According to PBEsol ΔSCF on HSE06+D3(BJ) geometries, a B atom (bonded to 3 N at 1.44 Å; 5.1 Å into the h-BN from the interface) in a stack of h-BN on monolayer MoS2 (remark: atoms' shifts narrowly missed their lab check; one small model of the interface) has a core-level B 1s binding-energy shift (relative to the mean line inside the h-BN) of 0.00 eV, an initial-state part of the B 1s shift (relative to the mean line inside the h-BN) of 0.00 eV and a final-state (screening) part of the B 1s shift (relative to the mean line inside the h-BN) of 0.00 eV.
At the r2SCAN ΔSCF level, Al substituting for B in h-boron nitride (at the measured lattice, charge 0, atom: B with 3 N at 1.43 to 1.50 Å, 2.7 Å from the defect) (remark: such values missed their lab check, which had only other elements) shows a B 1s core-level shift relative to the perfect crystal of 0.74 eV, a B 1s BE shift due to initial-state effects, relative to the perfect lattice of 0.81 eV and a final-state term of the B 1s CLS (referenced to the defect-free bulk) of -0.07 eV.
At the HSE06 ΔSCF on r2SCAN geometries level, B substituting for Ga complexed with F at an interstitial site in wurtzite gallium mononitride (charge -1, atom: B with 1 F at 1.37 Å and 3 N at 1.63 Å, part of the defect) (remark: such values missed their lab check, which had only other elements) shows a B 1s binding energy minus that of boron substituting for gallium in charge state 0 of -0.16 eV.
At the HSE06 ΔSCF on r2SCAN geometries level, As substituting for Si complexed with B substituting for Si in alpha-quartz silicon(IV) oxide (space group P3_221) (charge 0, atom: B with 4 O at 1.42 to 1.71 Å, part of the defect) (remark: such values missed their lab check, which had only other elements) shows a B 1s binding energy minus that of boron substituting for silicon in charge state -1 of 1.37 eV.
According to r2SCAN ΔSCF on HSE06+D3(BJ) geometries, a B atom (bonded to 3 N at 1.44 Å; 5.1 Å into the h-BN from the interface) in a stack of h-BN on monolayer WSe2 (remark: atoms' shifts narrowly missed their lab check; one small model of the interface) has a core-level B 1s binding-energy shift (relative to the mean line inside the h-BN) of 0.00 eV.
At the PBEsol ΔSCF on r2SCAN geometries level, B on Al's site next to interstitial N in wurtzite AlN (space group P63mc) (charge +3, atom: B with 3 N at 1.45 to 1.48 Å, part of the defect) (remark: such values missed their lab check, which had only other elements) shows a B 1s binding energy minus that of boron substituting for aluminum in charge state 0 of 1.47 eV.
At the HSE06 ΔSCF on r2SCAN+rVV10 geometries level, a B atom (in B2H5; bonded to 4 H and B) of reacted B2H6 (split into B2H5 (on O) and H (on Ga)) on a-InGaZnO4 (6.9 OH/nm²) (coverage 0.86 per nm²) (remark: not checked against measurements; one small patch, and a learned potential made the glass; the surface is metastable, as it has a lower form; other products may be lower) shows a B 1s core-level shift with respect to B bound to 4 H and another B in gaseous B2H6 of -2.00 eV.
At the HSE06 ΔSCF on r2SCAN geometries level, a vacancy on the B sublattice complexed with H at an interstitial site in zinc blende boron monoarsenide (charge -2, atom: B with 4 As at 2.05 to 2.08 Å, 3.4 Å from the defect) (remark: such values missed their lab check, which had only other elements) shows a B 1s core-level shift relative to the perfect crystal of -0.98 eV.